With GGA-PBEsol, we obtain for the band of the symmetric C-H stretch of CH3 bonded to Si (2 modes per cell) at the reacting site after the step SiMe2(NMe2)2 → SiMe2(NMe2)* + NMe2* on clean α-Al<sub>2</sub>O<sub>3</sub>(0001) surface (1.4 nm² per periodic cell) (remark: such values missed their lab check in r2SCAN+rVV10; other bonds also changed, which the equation doesn't show; the product may have lower forms) a harmonic wavenumber (intensity-weighted mean) of 2885 cm-1.

Calculations on the Ge<sub>Zr</sub>–Si<sub>Zr</sub> complex in monoclinic ZrO<sub>2</sub> (P2<sub>1</sub>/c, No. 14) (charge -2, C1 symmetry, local vibrational mode: the 3rd highest of 3, mainly a stretch of O-Si) with RPBE at r2SCAN's lattice (remark: its lab check passed, but had no case like this; the structure may be metastable in r2SCAN) yield a harmonic wavenumber of 832 cm-1.